r²SCAN+SOC gives tetragonal KPaSe$_2$S (space group P4/mmm) a spin splitting of the valence band of 0.00 meV, a VB spin-splitting coefficient α of 0.00 eV Å, a spin splitting Δ$_{CB}$ of 0.00 meV and a conduction band spin splitting parameter α$_c$ of 0.00 eV Å.
r²SCAN+SOC predicts that monoclinic strontium cerium hafnium nitride (Sr$_3$Ce$_2$HfN$_6$) (space group C2/m) has a spin splitting of the valence band of 0.00 meV, a VB spin-splitting coefficient α of 0.00 eV Å, a spin splitting Δ$_{CB}$ of 0.00 meV and a conduction band spin splitting parameter α$_c$ of 0.00 eV Å.
r²SCAN+SOC gives monoclinic C$_{16}$H$_{12}$Cl$_2$OS (space group P2$_1$) a spin splitting of the valence band of 0.00 meV and a spin splitting Δ$_{CB}$ of 0.00 meV.
r²SCAN+SOC gives Li8Bi2Po (space group Immm) a spin splitting of the valence band of 0.00 meV, a VB spin-splitting coefficient α of 0.00 eV Å, a spin splitting Δ$_{CB}$ of 0.00 meV and a conduction band spin splitting parameter α$_c$ of 0.00 eV Å.